DFT results

## (101) surface of α-cristobalite SiO₂ with a single-silanol density of 4.9 nm⁻², surface O atom (bonded to H and Si, and to Hf of the adsorbate; level with the adsorbate-free surface's top heavy atom) beside the adsorbed product of the step O-HfCl3* + NH3 → O-HfCl2(NH2)* + HCl (earlier: HfCl4 binds at O-H and loses Cl as HCl), at a coverage of 0.61/nm²
PBEsol ΔSCF on r²SCAN+rVV10 geometries results
remark: its lab check passed, but had no case like this; the product may have lower forms
O 1s binding energy (referenced to the vacuum level of the adsorbate-free surface, calibrated to one measured line): 539.45 eV
binding energy offset of the oxygen 1s photoemission peak from the substrate's own peak: 1.51 eV